{"compound": "the gas-phase protolysis TaHCp2(OH)2 + H2O → TaCp2(OH)3 + H2", "method": "transition-state theory with Eckart tunneling on PW6B95-D3(BJ)//ωB97X-D3(BJ)", "remark": "the same calculation in ωB97M-V missed its lab check on rates", "log10 of the rate constant in cm³ molecule⁻¹ s⁻¹ (100 °C, high-pressure limit)": -25.2, "log10 of the rate constant in cm³ molecule⁻¹ s⁻¹ (200 °C, high-pressure limit)": -22.7, "log10 of the rate constant in cm³ molecule⁻¹ s⁻¹ (300 °C, high-pressure limit)": -21.1, "log10 of the rate constant in cm³ molecule⁻¹ s⁻¹ (400 °C, high-pressure limit)": -19.8}
{"compound": "gas-phase protolysis TaH3Cp2 + CH3CH2OH → TaH2(CH3CH2O)Cp2 + H2", "method": "transition-state theory with Eckart tunneling on PW6B95-D3(BJ)//ωB97X-D3(BJ)", "remark": "the same calculation in ωB97M-V missed its lab check on rates", "log10 of the rate constant in cm³ molecule⁻¹ s⁻¹ (100 °C, high-pressure limit)": -31.1, "log10 of the rate constant in cm³ molecule⁻¹ s⁻¹ (200 °C, high-pressure limit)": -27.6, "log10 of the rate constant in cm³ molecule⁻¹ s⁻¹ (300 °C, high-pressure limit)": -25.4, "log10 of the rate constant in cm³ molecule⁻¹ s⁻¹ (400 °C, high-pressure limit)": -23.7}
{"compound": "gas-phase silylation Co(EtCp)2 + SiH4 → Co(EtCp)(SiH3) + EtCpH", "system": "EtCpH: 1-ethylcyclopentadiene", "method": "transition-state theory with Eckart tunneling on PBE0-D3(BJ)//ωB97X-D3(BJ)", "remark": "not checked against measurements; part of the path wasn't followed, so the barrier may be higher; needs a change of spin, so may be far slower", "log10 of the rate constant in cm³ molecule⁻¹ s⁻¹ (100 °C, doublet path, high-pressure limit)": -29.7, "log10 of the rate constant in cm³ molecule⁻¹ s⁻¹ (200 °C, doublet path, high-pressure limit)": -26.3, "log10 of the rate constant in cm³ molecule⁻¹ s⁻¹ (300 °C, doublet path, high-pressure limit)": -24.0, "log10 of the rate constant in cm³ molecule⁻¹ s⁻¹ (400 °C, doublet path, high-pressure limit)": -22.4}
{"compound": "the gas-phase ligand exchange TiHCpCl2 + SiH4 → TiH2CpCl + SiH3Cl", "method": "transition-state theory with Eckart tunneling on PBE0-D3(BJ)//ωB97X-D3(BJ)", "remark": "not checked against measurements", "log10 of the rate constant in cm³ molecule⁻¹ s⁻¹ (100 °C, high-pressure limit)": -25.0, "log10 of the rate constant in cm³ molecule⁻¹ s⁻¹ (200 °C, high-pressure limit)": -22.6, "log10 of the rate constant in cm³ molecule⁻¹ s⁻¹ (300 °C, high-pressure limit)": -21.0, "log10 of the rate constant in cm³ molecule⁻¹ s⁻¹ (400 °C, high-pressure limit)": -19.9}
{"compound": "gas-phase reaction SiBr₄ + CH₃CH(CH₃)OH → SiBr₃OCH(CH₃)₂ + HBr", "method": "transition-state theory with Eckart tunneling on PW6B95-D3(BJ)//ωB97X-D3(BJ)", "remark": "the same calculation in ωB97M-V missed its lab check on rates; part of the path wasn't followed, so the barrier may be higher", "log10 of the rate constant in cm³ molecule⁻¹ s⁻¹ (100 °C, high-pressure limit)": -22.3, "log10 of the rate constant in cm³ molecule⁻¹ s⁻¹ (200 °C, high-pressure limit)": -20.8, "log10 of the rate constant in cm³ molecule⁻¹ s⁻¹ (300 °C, high-pressure limit)": -19.9, "log10 of the rate constant in cm³ molecule⁻¹ s⁻¹ (400 °C, high-pressure limit)": -19.2}
{"compound": "gas-phase reaction TaBr₂I₃ + HI → TaBrI₄ + HBr", "method": "transition-state theory with Eckart tunneling on PW6B95-D3(BJ)//ωB97X-D3(BJ)", "remark": "the same calculation in ωB97M-V missed its lab check on rates", "log10 of the rate constant in cm³ molecule⁻¹ s⁻¹ (100 °C, high-pressure limit)": -16.4, "log10 of the rate constant in cm³ molecule⁻¹ s⁻¹ (200 °C, high-pressure limit)": -15.8, "log10 of the rate constant in cm³ molecule⁻¹ s⁻¹ (300 °C, high-pressure limit)": -15.3, "log10 of the rate constant in cm³ molecule⁻¹ s⁻¹ (400 °C, high-pressure limit)": -15.0}
{"compound": "gas-phase abstraction from Al(C₂H₅)₃ by atomic hydrogen to form Al(CH₃CH)(C₂H₅)₂ and H₂", "method": "transition-state theory with Eckart tunneling on PW6B95-D3(BJ)//ωB97X-D3(BJ)", "log10 of the rate constant in cm³ molecule⁻¹ s⁻¹ (100 °C, high-pressure limit)": -11.4, "log10 of the rate constant in cm³ molecule⁻¹ s⁻¹ (200 °C, high-pressure limit)": -11.2, "log10 of the rate constant in cm³ molecule⁻¹ s⁻¹ (300 °C, high-pressure limit)": -11.0, "log10 of the rate constant in cm³ molecule⁻¹ s⁻¹ (400 °C, high-pressure limit)": -10.8}
{"compound": "gas-phase reaction SiH(CH₃)₂(OH) + H₂O → SiH(CH₃)(OH)₂ + CH₄", "method": "transition-state theory with Eckart tunneling on ωB97M-V//ωB97X-D3(BJ)", "remark": "this method missed its lab check on rates", "log10 of the rate constant in cm³ molecule⁻¹ s⁻¹ (100 °C, high-pressure limit)": -37.1, "log10 of the rate constant in cm³ molecule⁻¹ s⁻¹ (200 °C, high-pressure limit)": -32.5, "log10 of the rate constant in cm³ molecule⁻¹ s⁻¹ (300 °C, high-pressure limit)": -29.4, "log10 of the rate constant in cm³ molecule⁻¹ s⁻¹ (400 °C, high-pressure limit)": -27.1}
{"compound": "gas-phase ligand exchange MoHCp(CO)3 + Zn(C2H5)2 → Mo(C2H5)Cp(CO)3 + ZnH(C2H5)", "method": "transition-state theory with Eckart tunneling on PW6B95-D3(BJ)//ωB97X-D3(BJ)", "remark": "not checked against measurements; a lower saddle may exist", "log10 of the rate constant in cm³ molecule⁻¹ s⁻¹ (100 °C, high-pressure limit)": -40.7, "log10 of the rate constant in cm³ molecule⁻¹ s⁻¹ (200 °C, high-pressure limit)": -35.5, "log10 of the rate constant in cm³ molecule⁻¹ s⁻¹ (300 °C, high-pressure limit)": -32.0, "log10 of the rate constant in cm³ molecule⁻¹ s⁻¹ (400 °C, high-pressure limit)": -29.6}
{"compound": "gas-phase ligand exchange Ti(N(CH3)2)3Cp + Al(CH3)3 → Ti(N(CH3)2)2(CH3)Cp + Al(N(CH3)2)(CH3)2", "method": "transition-state theory with Eckart tunneling on PW6B95-D3(BJ)//ωB97X-D3(BJ)", "remark": "not checked against measurements; overstated, as the saddle lies below the reactants", "log10 of the rate constant in cm³ molecule⁻¹ s⁻¹ (100 °C, high-pressure limit)": -16.8, "log10 of the rate constant in cm³ molecule⁻¹ s⁻¹ (200 °C, high-pressure limit)": -16.9, "log10 of the rate constant in cm³ molecule⁻¹ s⁻¹ (300 °C, high-pressure limit)": -17.0, "log10 of the rate constant in cm³ molecule⁻¹ s⁻¹ (400 °C, high-pressure limit)": -17.0}
{"compound": "gas-phase reaction MoCl₃F₃ + HCl → MoCl₄F₂ + HF", "method": "transition-state theory with Eckart tunneling on CCSD(T)//ωB97X-D3(BJ)", "remark": "the same calculation in ωB97M-V missed its lab check on rates; its basis overbinds saddles with such heavy atoms, so the barrier is probably too low", "log10 of the rate constant in cm³ molecule⁻¹ s⁻¹ (100 °C, high-pressure limit)": -25.2, "log10 of the rate constant in cm³ molecule⁻¹ s⁻¹ (200 °C, high-pressure limit)": -22.8, "log10 of the rate constant in cm³ molecule⁻¹ s⁻¹ (300 °C, high-pressure limit)": -21.1, "log10 of the rate constant in cm³ molecule⁻¹ s⁻¹ (400 °C, high-pressure limit)": -20.0}
{"compound": "gas-phase ligand exchange InF3 + Si(CH3)3(N(CH3)2) → In(N(CH3)2)F2 + SiF(CH3)3", "method": "transition-state theory with Eckart tunneling on PW6B95-D3(BJ)//ωB97X-D3(BJ)", "remark": "not checked against measurements; overstated, as the saddle lies below the reactants", "log10 of the rate constant in cm³ molecule⁻¹ s⁻¹ (100 °C, high-pressure limit)": -9.6, "log10 of the rate constant in cm³ molecule⁻¹ s⁻¹ (200 °C, high-pressure limit)": -10.0, "log10 of the rate constant in cm³ molecule⁻¹ s⁻¹ (300 °C, high-pressure limit)": -10.9, "log10 of the rate constant in cm³ molecule⁻¹ s⁻¹ (400 °C, high-pressure limit)": -11.7}
{"compound": "insertion YCl₃(g) + SiF₂(g) → Y(SiClF₂)Cl₂(g)", "method": "transition-state theory with Eckart tunneling on CCSD(T)//ωB97X-D3(BJ)", "remark": "the same calculation in ωB97M-V missed its lab check on rates; overstated, as the saddle lies below the reactants; may be far slower at low pressure; its basis overbinds saddles with such heavy atoms, so the barrier is probably too low", "log10 of the rate constant in cm³ molecule⁻¹ s⁻¹ (100 °C, high-pressure limit)": -12.4, "log10 of the rate constant in cm³ molecule⁻¹ s⁻¹ (200 °C, high-pressure limit)": -12.8, "log10 of the rate constant in cm³ molecule⁻¹ s⁻¹ (300 °C, high-pressure limit)": -13.1, "log10 of the rate constant in cm³ molecule⁻¹ s⁻¹ (400 °C, high-pressure limit)": -13.2}
{"compound": "gas-phase abstraction from SiBr₄ by CH₃ to form SiBr₃ and CH₃Br", "method": "transition-state theory with Eckart tunneling on ωB97M-V//ωB97X-D3(BJ)", "log10 of the rate constant in cm³ molecule⁻¹ s⁻¹ (200 °C, high-pressure limit)": -22.2}
{"compound": "the gas-phase oxygen transfer Ru(CH2CHCHCH2)(CO)2 + N2O → RuO(CH2CHCHCH2)(CO)2 + N2", "method": "transition-state theory with Eckart tunneling on PW6B95-D3(BJ)//ωB97X-D3(BJ)", "remark": "the same calculation in ωB97M-V missed its lab check on rates; a far lower saddle may exist", "log10 of the rate constant in cm³ molecule⁻¹ s⁻¹ (100 °C, high-pressure limit)": -31.0, "log10 of the rate constant in cm³ molecule⁻¹ s⁻¹ (200 °C, high-pressure limit)": -27.3, "log10 of the rate constant in cm³ molecule⁻¹ s⁻¹ (300 °C, high-pressure limit)": -24.8, "log10 of the rate constant in cm³ molecule⁻¹ s⁻¹ (400 °C, high-pressure limit)": -23.1}
{"compound": "ligand-exchange pathway from Si(CH₃)(OCH₃)₃ + Al(CH₃)₃ to Si(CH₃)₂(OCH₃)₂ + Al(CH₃O)(CH₃)₂ in the gas phase", "method": "transition-state theory with Eckart tunneling on PBE0-D3(BJ)//ωB97X-D3(BJ)", "remark": "not checked against measurements", "log10 of the rate constant in cm³ molecule⁻¹ s⁻¹ (100 °C, high-pressure limit)": -21.4, "log10 of the rate constant in cm³ molecule⁻¹ s⁻¹ (200 °C, high-pressure limit)": -20.4, "log10 of the rate constant in cm³ molecule⁻¹ s⁻¹ (300 °C, high-pressure limit)": -19.7, "log10 of the rate constant in cm³ molecule⁻¹ s⁻¹ (400 °C, high-pressure limit)": -19.1}